Computed values

When Mg2HgO3 (space group P2/m, no. 10) is calculated with PBEsol, the formation energy from the elements is -1.81 eV/atom.